Calculated properties

Calculations on Nb1 Se8 Zr3 in #166 with r2SCAN yield a calculated band gap E<sub>g</sub> of 0.00 eV.

Calculations on O2 Sb2 Se1 in #58 with HSE06 yield a calculated band gap E<sub>g</sub> of 0.97 eV.

Calculations on chalcopyrite copper aluminum diselenide with HSE06 yield a calculated band gap E<sub>g</sub> of 2.30 eV. Measurements on CuAlSe2 (I-42d) find a band gap of 2.71 eV (chalcopyrite).

With DD-r2SCANH with spin-orbit coupling, we obtain for kesterite Ag2GeS4Zn a calculated band gap E<sub>g</sub> of 2.44 eV. In experiments on Ag2GeS4Zn (tetragonal, I-42m), the band gap is 2.5 eV.

With HSE06, we obtain for Ba1 S1 Se2 in #113 a calculated band gap E<sub>g</sub> of 1.93 eV.

Calculations on chalcopyrite CaGeN<sub>2</sub> with HSE06 yield a calculated band gap E<sub>g</sub> of 4.09 eV.

With r2SCANh, we obtain for Ba24 Fe1 O40 Sn7 in #5 a calculated band gap E<sub>g</sub> of 1.72 eV.

Calculations on ZrVGe in P4/nmm with r2SCAN yield a calculated band gap E<sub>g</sub> of 0.00 eV.

Calculations on MgHg3S4 in I-42m with r2SCAN+rVV10 yield a calculated band gap E<sub>g</sub> of 0.76 eV.

With r2SCANh, we obtain for Au2 Bi3 in #194 a calculated band gap E<sub>g</sub> of 0.00 eV.

Calculations on As2 S1 Te2 in #166 with DD-RSH-CAM with spin-orbit coupling yield a calculated band gap E<sub>g</sub> of 0.69 eV.

With r2SCAN+rVV10, we obtain for CF-type monocalcium aluminate a calculated band gap E<sub>g</sub> of 5.46 eV.

Calculations on Ag7 Bi1 F48 K24 in #2 with HSE06 yield a calculated band gap E<sub>g</sub> of 1.87 eV.

Calculations on sulvanite copper niobium sulfide with HSE06 yield a calculated band gap E<sub>g</sub> of 2.63 eV.

With GW (G0W0@r2SCAN), we obtain for Mo2 O9 Zn3 in #11 (start: r²SCAN) a calculated band gap E<sub>g</sub> of 5.83 eV.

With QSGW, we obtain for Bi1 Ge1 Te3 in #148 a calculated band gap E<sub>g</sub> of 1.07 eV.

Calculations on layered hexagonal MgMoN<sub>2</sub> with G0W0 with spin-orbit coupling yield a calculated band gap E<sub>g</sub> of 1.29 eV.

Calculations on As2 In1 Te1 in #123 with r2SCAN+rVV10 yield a calculated band gap E<sub>g</sub> of 0.00 eV.

With DD-r2SCANH with spin-orbit coupling, we obtain for ordered Mg<sub>0.2</sub>Zn<sub>0.8</sub>O in #156 a calculated band gap E<sub>g</sub> of 3.77 eV. In the lab, Mg0.2Zn0.8O (alloy, wurtzite, P63mc) shows an optical gap of 3.75 eV (film, 300 K, nominal composition, Mg fraction 0.1725 by EDX, Tauc plot of absorption).

Calculations on B1 Bi3 Nb12 O36 in #8 with r2SCANh yield a calculated band gap E<sub>g</sub> of 3.63 eV.

With HSE06, we obtain for Ca<sub>3</sub>SiO<sub>5</sub> (tricalcium silicate) in #186 a calculated band gap E<sub>g</sub> of 4.37 eV.

Calculations on AlO in Pnnm with HSE06 yield a calculated band gap E<sub>g</sub> of 3.04 eV.

Calculations on As2 Bi4 Se3 in #164 with r2SCAN yield a calculated band gap E<sub>g</sub> of 0.00 eV.

With r2SCAN+rVV10, we obtain for hexagonal Mn<sub>5</sub>Si<sub>3</sub> a calculated band gap E<sub>g</sub> of 0.00 eV. In experiments on it, the band gap is 0 eV (metallic, no gap).